{"formula": "a-SiO2 with a surface OH coverage of 4.1 per nm²", "case": "reaction O-[C3H9Si]* + SiH(NMe2)3 → O-SiH(NMe2)2* + [C3H9Si]NMe2 (SiH(NMe2)3 = tris(dimethylamino)silane) at a full inhibitor layer of (dimethylamino)trimethylsilane (bound by SiMe3(NMe2) + H* → SiC3H9* + C2H7N; 2.8 per nm²), less one molecule per cell,, 1.45 nm² cell", "xc": "r2SCAN+rVV10", "remark": "not checked against measurements; one patch of a glass that a learned potential made; the slab has a lower form", "transition-state energy (relative to the separated reactants) [eV]": 1.63, "activation barrier (from the adsorbed state) [eV]": 2.33, "reaction energy (from the separated reactants to the adsorbed products) [eV]": -0.31, "reaction energy (from the separated reactants to the separated products) [eV]": -0.01}
{"formula": "elementary step acac* → CH3C(O)CHC(CH2)O* + H* on Al3Sc(111) terminated by both Al and Sc", "case": "acac: acetylacetonate", "xc": "RPBE//rev-vdW-DF2", "activation barrier from the adsorbed reactant [eV]": 1.09}
{"formula": "polar orthorhombic (Pca21) HfO2 with Sr on 3.12% of the cation sites and compensating vacancies on 1.56% of the O sites", "case": "(001) film at 0% biaxial strain, one quasi-random Hf31SrO63 cell, uniform polarization reversal with the polar and spacer layers swapping roles", "xc": "r2SCAN+rVV10", "mean travel of the anions relative to the cations [Å]": 0.539, "effective charge of an anion over its travel [e]": -1.95}
{"formula": "an isolated pair of neutral Xe and Re atoms", "case": "lowest electronic state found", "xc": "scalar-relativistic r2SCAN", "energy of the next electron configuration found above the lowest (1.5 Å apart) [eV]": 0.65, "energy of the next electron configuration found above the lowest (1.6 Å apart) [eV]": 0.53, "energy of the next electron configuration found above the lowest (1.8 Å apart) [eV]": 0.30, "energy of the next electron configuration found above the lowest (2 Å apart) [eV]": 0.03, "energy of the next electron configuration found above the lowest (2.2 Å apart) [eV]": 0.34, "energy of the next electron configuration found above the lowest (2.4 Å apart) [eV]": 0.57}
{"formula": "additional C atom in a-TiSi", "case": "mean over cells, without zero-point energy", "xc": "r2SCAN meta-GGA", "remark": "not checked against measurements; a learned potential made the glass", "solution energy at the most stable site (per atom, from diamond) [eV]": -0.77}
{"formula": "gas-phase dissociation Si(nPr)Cl → SiCl + nPr", "xc": "B2GP-PLYP-D3(BJ)//ωB97X-D3(BJ)", "remark": "not checked against measurements", "bond dissociation energy at 0 K [eV]": 2.91}
{"formula": "Zr4Al3", "sg": "P6/mmm", "case": "Al on Zr's site, site of multiplicity 2 and symmetry -6m2", "xc": "PBEsol + dilute-defect thermodynamics", "remark": "not checked against measurements", "effective (Arrhenius) formation energy at 300 °C (stoichiometric crystal) [eV]": 1.41, "effective (Arrhenius) formation energy at 300 °C (0.2 at.% excess Al) [eV]": -0.01, "effective (Arrhenius) formation energy at 300 °C (0.2 at.% excess Zr) [eV]": 2.82}
{"formula": "Si-site vacancy at the Si-terminated surface of the MnP-type IrSi(011) slab", "case": "ideal cut, lowest-energy termination", "xc": "DFT (PBEsol)", "remark": "the same calculation in r2SCAN missed its lab check on pure metals' adatoms; the perfect crystal would probably distort at 0 K; a lower path may exist; the crystal distorts easily, so it may depend on the cell", "migration barrier (along [100]) [eV]": 2.68}
{"formula": "antipolar Pbca-HfO2 with 9.38% of the host cations replaced by cerium", "case": "stress-free, one quasi-random Hf29Ce3O64 cell", "xc": "r2SCAN+rVV10", "effective coordination number of Ce": 6.8, "mean bond length of Ce [Å]": 2.263, "effective coordination number of Hf": 6.8, "mean bond length of Hf [Å]": 2.138, "effective coordination number of O": 3.4, "mean bond length of O [Å]": 2.144}
{"formula": "glassy InGaZnO4", "case": "In atom (bonded to 5 O; 2.91 Å from the defect) at interstitial H (charge -1; as a hydroxyl; nearest metals Zn at 2.4 Å, Ga at 2.6 Å, In at 2.6 Å, In at 2.9 Å and Zn at 3.2 Å)", "xc": "r2SCAN meta-GGA", "remark": "such values missed their lab check, which had only other elements; a learned potential made the glass; it may ionize in a larger cell; metals trap two of the electrons, and in HSE06 such forms are almost never as stable as charge +1; includes a lasting rearrangement of the glass", "quadrupole coupling C_Q of ¹¹⁵In [MHz]": 259, "field-gradient asymmetry η": 0.44}
{"formula": "free pair of neutral boron and indium atoms", "case": "lowest electronic state found, positive if the In end is positive", "xc": "scalar-relativistic r2SCAN", "dipole moment (0.125 Å apart) [D]": -0.06, "dipole moment (0.15 Å apart) [D]": -0.05, "dipole moment (0.2 Å apart) [D]": 0.19, "dipole moment (0.25 Å apart) [D]": 0.30, "dipole moment (0.3 Å apart) [D]": 0.16, "dipole moment (0.35 Å apart) [D]": -0.19}
{"formula": "aqueous cleavage of the Si-O bond of Si(OH)-O at a bridgehead of the cage Si(OSiH2O)3SiH (a cluster model of SiO2) by OH⁻", "case": "3 further explicit waters, etchant at 1 mol/L, associative path", "xc": "ωB97M-V/SMD//B3LYP-D4", "remark": "this method missed its lab check", "electronic energy of the reactant complex relative to the separated reactants [kJ/mol]": -97.8, "electronic energy of the first transition state relative to the separated reactants (Si-O forms and 2 H transfers) [kJ/mol]": -30.0, "electronic energy of the intermediate relative to the separated reactants (adduct) [kJ/mol]": -89.3, "electronic energy of the second transition state relative to the separated reactants (Si-O breaks) [kJ/mol]": -65.4, "electronic energy of the product complex relative to the separated reactants [kJ/mol]": -100.2}
{"formula": "wurtzite AlN", "sg": "P63mc", "case": "vacancy of Al next to interstitial H, charge 0, spin 1, about Cs symmetry, nucleus: Al with 4 N at 1.83 to 1.92 Å, 3.15 Å from the atom with the most spin, mean of 2 alike", "xc": "HSE06 hybrid DFT", "remark": "the isotropic part lacks core polarization", "principal ²⁷Al hyperfine value (smallest in size) [MHz]": -3.94, "principal ²⁷Al hyperfine value (middle in size) [MHz]": -4.21, "principal ²⁷Al hyperfine value (largest in size) [MHz]": -4.80}
{"formula": "Si2N2O on Si(001)", "case": "Si dangling bond (backed by three Si, a centre of the Pb family) near the interface, 0.8 Å into the Si from interface 1, total charge +1, reaction: among the atoms of Si-H + H in a bond of the channel, a step that breaks Si-H and forms Si-Si and H-H", "xc": "HISS", "remark": "one path at one site in one model; the H2 is bound to the site; the same calculation in HSE06 missed its lab check", "energy of the initial state relative to the neutral dangling bond alone, H2 in the gas and a hole at the valence edge of Si [eV]": -0.72, "energy of the final state relative to the neutral dangling bond alone, H2 in the gas and a hole at the valence edge of Si [eV]": -0.03}
{"formula": "tetragonal (P42/nmc) Hf0.5Zr0.5O2 with La on 12.5% of the cation sites, Ge on 6.25% of the cation sites and compensating vacancies on 3.12% of the O sites", "case": "stress-free, one quasi-random Hf13Zr13La4Ge2O62 cell", "xc": "HSE06 on r2SCAN+rVV10 geometries", "remark": "not checked against measurements; the tetragonal cell is distorted, and is tetragonal only on average", "theoretical band gap (counting any defect levels) [eV]": 5.43}
{"formula": "Co(CH3CH(CH2)NC(CH3)NCH(CH3)CH3)(iPr-amd) adsorbed on Co(0001)", "case": "iPr-amd: N,N'-diisopropylacetamidinate", "xc": "RPBE//rev-vdW-DF2", "remark": "the same calculation in rev-vdW-DF2 missed its lab check", "formation energy (against Co(s), CH4(g), NH3(g) and H2(g)) [eV]": 20.35}
{"formula": "amorphous In-Ga-Zn oxide (In:Ga:Zn = 5:1:6)", "case": "O atom (bonded to 2 In and 2 Zn; to 1 In and 2 Zn without the defect; 2.82 Å from the defect) at interstitial H (charge -1; as a hydroxyl; nearest metals In at 2.5 Å, In at 2.6 Å, Zn at 2.6 Å, Zn at 2.7 Å and In at 2.9 Å)", "xc": "r2SCAN meta-GGA", "remark": "such values missed their lab check; a learned potential made the glass; it may ionize in a larger cell; metals trap two of the electrons, and in HSE06 such forms are almost never as stable as charge +1; includes a lasting rearrangement of the glass; the sign means little, as η is near 1", "quadrupole coupling C_Q of ¹⁷O [MHz]": -2.56, "field-gradient asymmetry η": 0.97}
{"formula": "clean Pt(111) surface", "case": "reaction RuCp2 → Ru(C5H5)* + C5H5* (RuCp2 = bis(cyclopentadienyl)ruthenium), 1.07 nm² cell, gas at 10 Pa", "xc": "transition-state theory on r2SCAN+rVV10", "remark": "this method missed its lab check on sticking probabilities; a higher saddle may lie on the way; crowded by its periodic images; its electronic state is in doubt; the adsorbed molecule has a nearly broken bond", "log10 of the net rate per site in s⁻¹, ignoring competing reactions (150 °C)": 4.2, "log10 of the net rate per site in s⁻¹, ignoring competing reactions (250 °C)": 4.1, "log10 of the net rate per site in s⁻¹, ignoring competing reactions (350 °C)": 4.0, "log10 of the net rate per site in s⁻¹, ignoring competing reactions (450 °C)": 3.7}
{"formula": "the reaction CH3N(C)CH2CNCH* → CH3N(C)CH2CNC* + H* on Ni(111)", "xc": "harmonic transition-state theory on rev-vdW-DF2", "remark": "this method missed its lab check on barriers", "log10 of the forward rate constant in s⁻¹ (200 °C)": 8.8, "log10 of the forward rate constant in s⁻¹ (300 °C)": 9.5, "log10 of the forward rate constant in s⁻¹ (400 °C)": 10.1, "log10 of the backward rate constant in s⁻¹ (300 °C, per site at unit coverages)": 7.1}
{"formula": "free pair of neutral aluminum and indium atoms", "case": "lowest electronic state found, relative to the separate atoms", "xc": "scalar-relativistic ωB97M-V", "remark": "not checked against measurements", "interaction energy (1.1 Å apart) [eV]": 68.78, "interaction energy (1.2 Å apart) [eV]": 45.28, "interaction energy (1.3 Å apart) [eV]": 30.47, "interaction energy (1.4 Å apart) [eV]": 20.77, "interaction energy (1.5 Å apart) [eV]": 14.19, "interaction energy (1.6 Å apart) [eV]": 9.597}
{"formula": "gas-phase reaction Ir(EtCp)(chd) → Ir(CH3)(chd) + cyclo[C(CH2)CHCHCHCH]", "case": "chd: 1,3-cyclohexadiene", "xc": "RPBE//PBE0-D3(BJ)", "remark": "the same calculation in ωB97M-V missed its lab check on main-group barriers", "activation enthalpy at 298 K (one step) [kJ/mol]": 292.6}
{"formula": "clean (100)-oriented TiN surface", "case": "reaction InMe3 → C3H8In* + H* (by C-H scission, on the surface's metal atoms; InMe3 = trimethylindium), 1.16 nm² cell", "xc": "rev-vdW-DF2//r2SCAN+rVV10", "remark": "r2SCAN+rVV10 missed its lab check on barriers", "activation barrier (from the adsorbed state) [eV]": 1.82, "transition-state energy (relative to the separated reactants) [eV]": 0.68}
{"formula": "aqueous acid attack by H3O⁺ on cluster-modeled SiO2 (Si(OSiH3)3-OSiH3) with hydrolytic Si-O bond rupture", "case": "3 further explicit waters, etchant at 1 mol/L, associative path", "xc": "PBE0-D3(BJ)/SMD//B3LYP-D4", "remark": "this method missed its lab check; the vibrations don't confirm a saddle; probably too high, as the hydronium must stay beside the bond", "Gibbs energy of the first transition state relative to the separated reactants (Si-O forms, 25 °C) [kJ/mol]": 100.8}
{"formula": "beta1-Mg3In", "case": "r2SCAN structure", "xc": "LAK + Boltzmann transport with a constant mean free path", "remark": "the same calculation in r2SCAN missed its lab check", "ordinary weak-field Hall coefficient at 295 K (negative if electron-like) (field along a) [×10⁻¹⁰ m³/C]": 1.61, "ordinary weak-field Hall coefficient at 295 K (negative if electron-like) (field along c) [×10⁻¹⁰ m³/C]": -1.71, "ordinary weak-field Hall coefficient at 295 K (negative if electron-like) (averaged over directions) [×10⁻¹⁰ m³/C]": 0.508}